First-principles data

Compound	Symmetry	System	Functional	Remark	Result	lab value
Gd$_{3}$Cu$_{3}$Sb$_{4}$	I$\bar{4}$3d, cubic	-	DFT (r2SCAN)	the magnetic order is undecided	largest local moment 7.06 Bohr magnetons; magnetic polarization J 0.37 T; energy of the lowest non-ferromagnetic order relative to the ferromagnetic state -7 meV per magnetic atom	-
As2TeS2	C2/m	-	r2SCAN+rVV10	-	crystal density 4.60 g/cc; energy relative to the most stable decomposition products 45 meV per atom; atomization energy per atom 3.03 eV/atom	-
Sr$_{2}$CuCrO$_{3}$S	P4/nmm, tetragonal	-	DFT (r2SCAN)	-	magnetic moment 0.00 μB/atom	-
Dy$_{6}$InS$_{4}$	C2/m, monoclinic	-	DFT (r2SCAN)	-	atomic volume 23.9 Å³/atom	-
Ag$_{2}$GeS$_{3}$	Cmc2$_{1}$, orthorhombic	-	r2SCAN+rVV10	-	heat of formation -0.28 eV/atom	formation enthalpy = -198 kJ/mol (298 K, EMF)
Cu3MgV4O14	P1	-	r2SCAN+U+rVV10	-	heat of formation -1.98 eV/atom	-
Ti$_{5}$Ge$_{3}$	P6$_{3}$/mcm, hexagonal	-	DFT (r2SCAN)	-	crystal density 5.92 g/cc; energy relative to the most stable decomposition products -44 meV per atom; atomization energy per atom 5.13 eV/atom; Fermi-level density of states 0.55 per eV per atom	-
Hg$_{2}$VO$_{4}$	P2$_{1}$/c, monoclinic	-	r2SCAN+U	-	atomic volume 15.6 Å³/atom	-
Mn$_{2}$Co$_{3}$Si	P6$_{3}$/mmc, hexagonal	double counting: fixed, bands: pbesol, kelvin: 600	PBEsol+DMFT at 600 K with a fixed double counting, paramagnetic	-	theoretical paramagnetic-phase band gap from dynamical mean-field theory 0.0 eV; largest persistent on-site moment along one axis in the paramagnetic DMFT solution 3.47 Bohr magnetons; largest unscreened (instantaneous) local moment along one axis within DMFT 3.65 Bohr magnetons	-
RbCoCrF$_{6}$	C2/m, monoclinic	-	r2SCAN+U	-	theoretical E$_{gap}$ 2.67 eV	-
ThNbC$_{2}$	R$\bar{3}$m, rhombohedral	-	DFT (r2SCAN)	-	shear modulus 137 GPa; Young's modulus (Y) 336 GPa	-
YAl$_{2}$Si$_{2}$	P$\bar{3}$m1, trigonal	-	DFT (r2SCAN)	-	shear modulus 46 GPa; Young's modulus (Y) 117 GPa	-
(113)-oriented ordered MgTe$_{0.25}$Se$_{0.5}$S$_{0.25}$ surface	P$\bar{4}$m2, tetragonal	-	DFT (r2SCAN)	-	surface energy γ 0.60 J m-2	-
ordered Cd$_{0.5}$Zn$_{0.5}$SiP$_{2}$	I$\bar{4}$, tetragonal	-	hybrid DFT (HSE06)	-	atomic volume 20.1 Å³/atom	-
cubic PaPd2Sn	Fm-3m	-	DFT (r2SCAN)	-	shear modulus 28 GPa; Young's modulus (Y) 80 GPa	-
SrAlIO$_{6}$	P$\bar{3}$1c, trigonal	-	diffusion Monte Carlo on cohesion (with LDA's fixed nodes, against r2SCAN)	-	ΔE$_{coh}$ (DMC − DFT) -0.08 eV/atom	-